Computed values

β-copper(I) iodide [P-3m1], free-standing 2D crystal, 3 layers; rVV10; EA: 3.40 eV; vs experiment: CuI (F-43m): electron affinity = 3 eV
monoclinic Ga2 In1 P1 Sb2 (010) [Cm], 6.4 Å film; LDA (remark: doubtful: it includes the strain energy of another functional's geometry); surface energy: 0.68 J/m^2
Gd2CCl [R-3m], (11-20) surface, 7.3 Å film; PBEsol; average distance from each atom to its closest neighbor: 2.449 Å; height difference between the highest and lowest nuclei in the film: 5.531 Å; minimum atomic pair distance r_min: 2.272 Å
triclinic copper niobate (CuNb2O6) [P-1], Au(Cu) defect, 1 in 4; BLYP (remark: not the ground state; doubtful: it includes the strain energy of another functional's geometry); energy of substitution: 1.44 eV
trigonal Mg2 O8 Sb2 Sr1 [P-3]; HSE06 (remark: doubtful); directionally averaged hole effective mass (harmonic mean): 6.411 m_e
tetragonal Co2 Hf1 Sc1 (110) [P4/mmm], 4.4 Å film; PBEsol+SOC; magnetization M: 0.00 μ_B/atom
Rb4IrO4 [C2/m], neutral O interstitial, 36-atom cell; HSE06; calculated HOMO-LUMO gap: 1.566 eV; total magnetization of the cell: 12 Bohr magnetons; largest single-site spin moment (m_max): 1.434 Bohr magnetons
monoclinic Mn2 S4 Ti1 (010) [Cm], 6.4 Å film; HSE06; largest single-site spin moment (m_max): 4.114 Bohr magnetons
trigonal Co1 Ge2 In3 Sc3 [P31m], Al(Ge) defect, 1 in 6; r2SCAN; unit-cell edge length a: 7.048 Å; cell parameter along the c axis: 4.035 Å; ⟨d⟩ from the doped site to its 9 NNs: 2.876 Å; relative change in volume per atom: 0.463 %
cubic Ho1 In3 [Pm-3m]; PBEsol (remark: doubtful); D(E) averaged from about 0.4 eV below to about 0.4 eV above E_F: 1.591 states/eV per atom
trigonal Hf1 Se8 Sn2 Zr1 [P-3m1], As(Se) defect (site 2 of 4), 1 in 24; HSE06+D3(BJ); calculated HOMO-LUMO gap: 0.000 eV
trigonal F6 Mg2 Pb1 [P-31m]; SevenNet-0+D3(BJ) (machine-learned potential); ΔH_f: -3.14 eV per atom
orthorhombic Al3 Au2 Hf1 Pt1 Zr2 [Amm2]; r²SCAN-L (remark: doubtful: it includes the strain energy of another functional's geometry); ΔH_f: -0.76 eV per atom
L12 ScRh3; LDA; D(E) averaged from about 0.2 eV below to about 0.2 eV above E_F: 0.936 states/eV per atom; mean Fermi velocity ⟨v_F⟩: 3.937 10⁵ m/s
MgZn3STe3 [Pm], P substituting for Te (next to 2 Mg and 2 Zn), 1 in 12; r2SCAN; unit-cell edge length a: 7.247 Å; unit cell dimension b: 4.202 Å; cell parameter along the c axis: 7.384 Å; ⟨d⟩ from the doped site to its 4 NNs: 2.384 Å; relative change in volume per atom: -2.318 %
KFeCl4 [P21/c]; PBEsol (remark: doubtful); electron effective mass: 5.46 m_e
orthorhombic N4 Nb1 Ta3 (100) [Imm2], 5.9 Å film; PBEsol; electron work function: 4.36 eV
SrIn5 [Cmmm], (100) surface, 9.4 Å film; r2SCAN; electron work function: 3.71 eV
Cd8Se5Te3 [Pm], Cl substituting for Se (site 1 of 5), 1 in 10; PBEsol (remark: doubtful); energy of substitution: 0.49 eV
Mg3SSe2 [Immm], (001) surface, 11.4 Å film; r²SCAN+D4; EA: 3.35 eV
monoclinic Ge1 Se2 Sn1 [Cm], V(Sn)^× defect (site 2 of 4), 48-atom cell, from the pure elements; HSE06 (remark: doubtful: it includes the strain energy of another functional's geometry); energy of formation: 0.75 eV
Ca2Ag4ZnAl3 [P-4m2], neutral O interstitial, 30-atom cell, from the pure elements; LDA (remark: doubtful: it includes the strain energy of another functional's geometry); energy of formation: -3.97 eV
monoclinic Li1 O6 Si2 V1 (001) [C2/c], 7.4 Å film; SevenNet-0 (machine-learned potential); surface energy: 1.14 J/m^2
beta-PtO2 [Pnnm], Ga substituting for Pt, 1 in 8; r2SCAN; unit-cell edge length a: 4.564 Å; unit cell dimension b: 4.468 Å; cell parameter along the c axis: 3.132 Å; ⟨d⟩ from the doped site to its 6 NNs: 1.963 Å; relative change in volume per atom: -0.647 %